Formula & Case & Functional & Remark & Log10 of the net rate per site in s⁻¹, ignoring competing reactions (150 °C) & Log10 of the net rate per site in s⁻¹, ignoring competing reactions (250 °C) & Log10 of the net rate per site in s⁻¹, ignoring competing reactions (350 °C) \\
\hline
clean TiN(100) & reaction [C2F3O2]* + Ru(tmm)(CO)3 → [C2F3O2]Ru(tmm)(CO)2* + CO (Ru(tmm)(CO)3 = tricarbonyl(trimethylenemethane)ruthenium) at a full inhibitor layer of CF3COOH (bound by CF3COOH → C2O2F3* + ½ H2; 5.6 per nm²), less one molecule per cell,, in-plane cell area 1.78 nm², pressure of the gas 10 Pa & transition-state theory on r2SCAN+rVV10 & not checked against measurements; from a constrained structure, not a true saddle; its electronic state is in doubt; the final products' energy is unknown; with estimated vibrations & -56.2 & -45.9 & -38.9 \\
a-Si$_3$N$_4$ with 4.3 NH$_2$/nm² and 4.3 NH/nm² & reaction [C2H2N3]* + Mo(CO)6 → [C2H2N3]Mo(CO)5* + CO at a full inhibitor layer of 1,2,4-triazole (bound by triazole + NH2* → C2H2N3* + NH3; 3.4 per nm²), less one molecule per cell,, in-plane cell area 1.16 nm², pressure of the gas 10 Pa & transition-state theory on HSE06-D3(BJ)//r2SCAN+rVV10 & not checked against measurements; its edge-sharing tetrahedra may be unusually reactive; one patch of a glass that a learned potential made; the slab has a lower form; with estimated vibrations & -7.7 & -6.2 & -5.1 \\